{"compound": "TiMo2AlCo8", "space_group": "P3m1", "method": "SevenNet-l3i5 (machine-learned potential)", "atomic volume [A^3/atom]": 12.1}
{"compound": "Al3InAs4", "space_group": "P-43m", "method": "LDA", "lowest optical phonon frequency at Γ (imaginary shown as negative) [cm-1]": 69.13}